According to GGA-PBEsol, Co3Sn4 [R-3m] has a density of states within about 0.2 eV of the Fermi energy of 0.820 states/eV per atom, a G_Hill of 55.28 GPa, an E_Hill of 144.3 GPa, an elastic constant C11 of 177.5 GPa, an elastic constant C12 of 96.02 GPa and an elastic constant C13 of 97.87 GPa. At the AM05 level, zinc on the arsenic site in Mn4AlC2As [P-6m2] (1 in 4) (remark: doubtful) shows a total spin magnetic moment of the cell of 30.61 μ_B. At the r²SCAN+SOC level, CaCu8Zn4 [C2/m] shows a density of states within about 0.4 eV of the Fermi energy of 0.339 states/eV per atom. At the GGA-PBEsol level, gold on the iron site in tetragonal iron hemiboride [I4/mcm] (1 in 16) shows a substitution energy of 2.38 eV. According to HISS, Mo6GaSi [Pm-3] has a density of states within about 0.4 eV of the Fermi energy of 0.373 states/eV per atom. At the DFT-LDA level, SnSiO4 [Cmmm] shows a calculated VBM–CBM gap of 1.91 eV. At the r²SCAN level, CaMgInZn4 [I-4m2] shows a mean atomic volume of 19.1 Å³ per atom. At the r²SCAN level, a two-dimensional (2D) nanosheet of Ca2PbI6 [P-31m] (2 layers) shows a valence band maximum below the vacuum level of 6.72 eV. According to optB88-vdW, the (101) surface of Ti4WGe3 [I4/mcm] (6.8 Å film) has an E_vac − EF of 4.07 eV. At the mBEEF level, indium monoarsenide [P42/mnm] (remark: doubtful: it includes the strain energy of another functional's geometry) shows a ΔHf of -0.28 eV per atom. In the lab, InAs (F-43m) shows a formation enthalpy of -58.6 kJ/mol (298 K). According to MACE-MPA-0 (machine-learned potential), a neutral vacancy on the aluminum sublattice (site 1 of 3) in In2GaAl3P6 [Pm] (24-atom cell, from the pure elements) has a formation energy of 3.64 eV. At the r²SCAN level, the (10-10) facet of Sc3RuCo2Sn3 [P-62m] (12.8 Å film) shows a net magnetization of 0.02 μB per atom. According to ωB97X, a neutral vacancy on the germanium sublattice in AgAlGeSe4 [I-4] (35-atom cell) has a calculated largest spacing between adjacent energy levels near the Fermi level of 6.594 eV and a calculated E_gap (HOMO-LUMO) of 6.594 eV. In the lab, undoped AgAlGeSe4 (phase not stated) shows an optical gap of 2.02 eV (298 K). According to GGA-PBEsol, the (100) facet of BaCaZnP2 [Cmc21] (6.3 Å film) has a calculated VBM–CBM gap of 0.58 eV. At the SevenNet-0 (machine-learned potential) level, neutral hafnium on the titanium site (site 1 of 3) in Ti5Hf2C2N5 [C2/m] (42-atom cell, from the pure elements) shows a formation energy of -0.12 eV. According to GGA-PBEsol, a neutral vacancy on the zirconium sublattice (site 2 of 2) in Zr2Ti2CrN5 [I4mm] (50-atom cell) (remark: not the ground state; doubtful) has a total spin magnetic moment of the cell of 12.8 μ_B.